Compound, Space group, Case, expt., Method, Remark, Result
CsCl-type TiTc(3 1 0) surface, -, -, -, r2SCAN meta-GGA, -, γ_surf 2.82 J/m^2
intermetallic AuBi, "P6_3/mmc, #194", -, -, r²SCAN+rVV10, -, E_form 0.00 eV/atom
intermetallic YScIn, "P6_3/mmc, #194", -, -, r²SCAN+rVV10, -, volume per atom 25.4 Å³ per atom
LiBC, P63/mmc, (0001) surface, -, r2SCAN meta-GGA, may be polar, γ_surf 2.09 J/m^2
Li2CdGeSe4, Pmn21, -, -, r²SCAN+rVV10, -, E_form -0.87 eV/atom
aluminium arsenate (AlAsO4), "Pbcn, #60", -, "AlAsO4 (trigonal, P3121): bulk modulus 36 GPa", r2SCAN meta-GGA, -, bulk modulus B0 251 GPa
Eu3GeO, "Imma, #74", -, -, r2SCAN meta-GGA, -, maximum local magnetic moment 6.67 μ_B; volume magnetization μ0M 2.06 T; magnitude of the spin polarisation of the Fermi-level density of states 100 %; energy gain of the FM state over the most stable alternative spin configuration 22 meV per magnetic atom
ZrAl2Ge, I4/mmm, (110) surface, -, r2SCAN meta-GGA, -, γ_surf 1.29 J/m^2
sodium lead sulfide Na2Pb2S3, "C2/m, #12", "neutral Pb-site vacancy, Pb-rich", -, r²SCAN+rVV10, -, defect formation enthalpy ΔHf 2.84 eV
scandium indium telluride ScInTe3, "R3m, #160", -, -, rev-vdW-DF2, -, magnetic moment 0.00 μ_B/atom
HgBeTe2, I-42d, Ag on Hg's site, -, "the study of a defect (r²SCAN+rVV10, against HSE06's band edges)", -, "E_form (mid-gap Fermi level, growth conditions favoring the defect) -0.22 eV"
sodium barium platinum arsenide Na15Ba12PtAs16, "Cm, #8", -, -, r²SCAN+rVV10, -, bulk modulus B0 35 GPa
intermetallic CaAc3, "P6_3/mmc, #194", -, -, DFT (PBEsol), -, G-modulus 14 GPa; Young's modulus E 36 GPa
zirconium nickel phosphide ZrNi3P2, "C2/m, #12", -, -, r2SCAN meta-GGA, -, minimum anti-site pair energy 2.99 eV
Bi2Sn2Te5, P-3m1, -, -, r²SCAN+rVV10, -, volume per atom 33.7 Å³ per atom
inverse spinel dizinc stannate, "Imma, #74", "gap: HSE06, wavelength: 589, thickness: 500", -, "r²SCAN with independent particles and HSE06's gap, where absorption reaches 1 per μm", 1.03 eV above the gap, photon energy at which the absorption coefficient reaches 1 μm⁻¹ 3.84 eV